First-principles data

compound & symmetry & system & theory & result \\
\hline
BaCu2As2 & P4/mmm, tetragonal & - & r²SCAN & density of states within about 0.2 eV of the Fermi level 0.376 states/eV per atom; Drude plasma energy (mean over directions) 4.505 eV; Drude plasma energy (in the basal plane) 4.710 eV; Drude plasma energy (along c) 4.065 eV; resistivity times mean free path, ρλ (mean over directions) 16.98 10⁻¹⁶ Ω m²; resistivity times mean free path, ρλ (in the basal plane) 15.46 10⁻¹⁶ Ω m² \\
full-Heusler ZrRu2Sn & - & -0.5% (001) biaxial strain & HSE & volume 16.3 Å³ per atom \\
CsRb5Au2Br4 & C2/m, monoclinic & - & GW (G0W0@r2SCAN) & theoretical smallest direct gap 5.517 eV \\
In2Ga4N3Sb3 & P3m1 & - & GGA-PBEsol & density of states within about 0.4 eV of the Fermi level 0.213 states/eV per atom \\